First-principles data

When the reaction N2(g) → N2* (addition to dangling bonds; one N atom bonds to each site) at two neighbouring atoms of a step's edge (bare Si and bare Si) on stepped 4H-SiC(000-1) surface with bilayer steps, H-terminated except at the reaction site (2.62 nm² simulation cell) is calculated with HSE06-D3(BJ)//r²SCAN+rVV10 (remark: r2SCAN+rVV10 missed its lab check on barriers; a spin crossing wasn't calculated; its electronic state is in doubt), the activation barrier (from the adsorbed state) is 0.23 eV, the reverse barrier is 0.70 eV and the overall barrier (largest rise from any state to a later one) is 0.23 eV.
When CH⁺ formation from gas-phase CHBr (e⁻ + CHBr → CH⁺ + Br + 2e⁻) is calculated with CCSD(T)//ωB97X-D3(BJ) (remark: a ground state's spin is unsure; spin-contaminated), the thermochemical threshold energy at 0 K is 13.86 eV.
We ran RPBE on rescaled rev-vdW-DF2 geometries on As-substituted IrSi(011) (Si-terminated, one Si → As, site depth 1.5 Å) (indices refer to a cell with b < a < c) (remark: the same calculation in rev-vdW-DF2 missed its lab check on pure metals; reference state: a whole plane shifted sideways, so it may depend on the slab's size) and found that its segregation energy (from the like site 4.5 Å deep, negative if this site is favored) is -0.01 eV.
We ran HISS on single hydrogen atom at an oxygen vacancy site in amorphous In-Ga-Zn oxide, cation ratio In:Ga:Zn = 1:1:2 (mean across sites, EF at CBM, reservoirs ½O2 and ½H2) (remark: a learned potential made the glass; not checked against measurements; some of its traps are shallow in r2SCAN, and may ionise in a larger cell) and found that its formation energy (charge -1) is 4.40 eV.
We ran LAK on r²SCAN geometries on an O atom (bonded to 2 In, 1 Ga and 1 Zn; 3.56 Å from the defect) at interstitial H (charge -1; as a hydroxyl; nearest metals Zn at 2.5 Å, In at 2.7 Å, Ga at 2.7 Å, Ga at 2.9 Å and Ga at 3.0 Å) in In-Ga-Zn oxide (amorphous, 2:1:2 metal atomic ratio) (remark: such values missed their lab check; a learned potential made the glass; it may ionize in a larger cell; metals trap two of the electrons, and in HSE06 such forms are almost never as stable as charge +1; includes a lasting rearrangement of the glass) and found that its quadrupole coupling C_Q of ¹⁷O is 2.40 MHz.
When an O atom (bonded to 3 Ga; 3.78 Å from the defect) at an O vacancy holding one H (charge -1; as H on metal; the missing O was bonded to 2 In and 1 Ga; nearest metals Ga at 1.6 Å, In at 1.9 Å, In at 2.3 Å, In at 3.2 Å and Zn at 3.3 Å) in In-Ga-Zn oxide (amorphous, 1:2:1 metal atomic ratio) is calculated with r2SCAN (remark: such values missed their lab check; a learned potential made the glass; metals trap two of the electrons, and in HSE06 such forms are almost never as stable as charge +1), the quadrupole coupling C_Q of ¹⁷O is 5.93 MHz and the field-gradient asymmetry η is 0.28.
When the protolysis reaction AlCl3(g) + (CH3)3CNH2(g) → Al((CH3)3CNH)Cl2(g) + HCl(g) is calculated with PBE0-D3(BJ)//ωB97X-D3(BJ), the reaction enthalpy at 298 K is 53.8 kJ/mol.
When SiHI3 adsorbed on the Si-terminated TaSi2(10-12) surface is calculated with r²SCAN+rVV10//rev-vdW-DF2 (remark: the same calculation in rev-vdW-DF2 missed its lab check), the adsorption energy (negative if bound) is -0.64 eV and the formation energy (against HI(g), SiH4(g) and H2(g)) is -2.74 eV.
When the Fe + I system (two neutral atoms in free space) (lowest state found, E(AB) − E(A) − E(B)) is calculated with scalar-relativistic Hartree-Fock (remark: not checked against measurements), the interaction energy (0.7 Å apart) is 664.5 eV, the interaction energy (0.8 Å apart) is 414.8 eV, the interaction energy (0.9 Å apart) is 267.2 eV, the interaction energy (1 Å apart) is 172.0 eV, the interaction energy (1.1 Å apart) is 112.2 eV and the interaction energy (1.2 Å apart) is 74.46 eV.
When dissolved Ru in Rh (space group Fm-3m) is calculated with r2SCAN (remark: this method missed its lab check on differences between solutes), the equilibrium activation energy of diffusion by vacancies, from its most stable site is 3.93 eV.
We ran r²SCAN+rVV10 on the reaction B-O + NH3 → B-NH2 + H-O of one molecule with one B-O bond in borophosphosilicate glass with three B and two P to 14 Si (modelled as Si28B6P4O75) (at one 1.36 Å bond picked as typical, with the attacked B bonded to 3 O, and the leaving O to 1 B and 1 Si at an angle of 127° to the bond) (remark: not checked against measurements; the glass is a bond-switching model) and found that its energy of the molecule beside the bond before it reacts (relative to the free gas and the empty glass) is -0.80 eV.
When F interstitial migration in molybdenum (Mo) (space group Im-3m, no. 229) (HF and H2 partial pressures of 1 bar each, dilute-solution approximation, compound formation neglected) is calculated with RPBE + harmonic transition-state theory on rescaled r²SCAN geometries and vibrations (remark: not checked against measurements), the log10 of the permeability in atoms/(m s) (100 °C) is -47.7, the log10 of the permeability in atoms/(m s) (400 °C) is -18.6 and the log10 of the permeability in atoms/(m s) (800 °C) is -5.1.